Calculated properties

## singly negative NV centre with tin on three back sites in zinc-blende SiC subjected to a lattice strain of (0, 0, −2) percent
PBE spin-spin tensor results
D value: 1458 MHz